formula; space group; system; functional; remark; substitutional energy [eV]
HfPd5Al; P4/mmm; Pt(Pd) center (12-fold site), 1 of 20 replaced; r²SCAN; -; -0.34
LiBaP; P-6m2; Sc(Ba) center, 1 of 8 replaced; HSE; doubtful: it includes the strain energy of another functional's geometry; 1.79
copper aluminum telluride (CuAlTe2); I-42d; Re(Al) center, 1 of 8 replaced; LDA; doubtful: it includes the strain energy of another functional's geometry; 4.02
Sc3Pd7; P-1; Cd(Pd) center (site 4 of 4), 1 of 21 replaced; r²SCAN; -; 0.54
PbS; P63/mmc; Bi substituting for Pb, 1 in 18; r²SCAN; -; 1.24
Ni5AsTe2; -; Bi substituting for As in a sheet, 1 in 4; LDA; -; 1.40
Mg5Sb; Cmmm; Li substituting for Mg (site 2 of 3), 1 in 30; GGA-PBEsol; -; -0.34
Ga2AlAs2Sb; P3m1; Si(As) center (site 1 of 4), 1 of 12 replaced; LDA; doubtful: it includes the strain energy of another functional's geometry; 1.17
half-Heusler TiPtGe; F-43m; Mo substituting for Ge, 1 in 8; r²SCAN; -; 4.27
In4GaAlSb6; C2; Cd(In) center (site 2 of 4), 1 of 12 replaced; LDA; doubtful: it includes the strain energy of another functional's geometry; 0.09
Mg3In2Sn3; P-1; Cd(Sn) center (next to 4 In, 6 Mg and 2 Sn), 1 of 12 replaced; vdW-DF3-opt2; doubtful: it includes the strain energy of another functional's geometry; 0.07
Y3Ag2Al7; C2/m; Ga(Al) center (6-fold site), 1 of 21 replaced; PET-MAD-S 1.6 (machine-learned potential); -; -0.04